Simulation summary

formula & system & theory & shortest center-to-ligand Al-C distance [Å] & max. central atom-ligand distance d(Al-C) [Å] & smallest carbon–aluminum–carbon angle [deg] & largest C–Al–C bond angle [deg] \\
\hline
gaseous AlMe2(nPr) & name: dimethyl(propyl)aluminium & ωB97X-D3(BJ) & 1.957 & 1.962 & 119 & 121 \\